Computed values

crystal & space group & system & theory & remark & result \\
\hline
SnPbGe4Si10 & #38 & biaxially strained by +1.5% in the (010) plane & evGW@r2SCAN & - & calculated Eg^dir 0.814 eV \\
Cu2HgSiO4 & #31 & uniaxial [010] strain of -2.25%, laterally clamped & HSE06 hybrid DFT & - & calculated E_gap 0.25 eV \\
Fe2PdB2 & #127 & - & DFT-LDA & - & electronic density of states near the Fermi level (within about 0.2 eV) 0.785 states/eV per atom; near-EF spin polarization -25.41 %; isotropic shear modulus μ (Hill approximation) 79.20 GPa; aggregate Young's modulus Y (VRH) 216.6 GPa; elastic stiffness constant C11 372.0 GPa; elastic stiffness constant C12 251.9 GPa \\
Na2SrSe2 & #164 & biaxially strained by +1% in the (11-20) plane & r2SCAN meta-GGA & - & conduction-band effective mass 0.25 m₀ \\
Fe3AlInSi3 & #2 & biaxially strained by -1% in the (001) plane & r2SCAN meta-GGA & - & strain energy Es 2.959 meV/atom; mean biaxial stress (tension positive) -3.683 GPa \\
Pb4GeSi7 & #156 & pressure: 2 GPa & r2SCAN meta-GGA & doubtful: the cell's symmetry or starting geometry may have kept it from a lower structure & volume per atom 25.2 A^3/atom \\
Ag2Hg2TiS4 & I-42m & - & DFT-LDA & - & volume per atom 20.6 A^3/atom \\
TaCoAgAl & F-43m & - & SCAN & doubtful: it includes the strain energy of another functional's geometry & E_f 0.02 eV/atom \\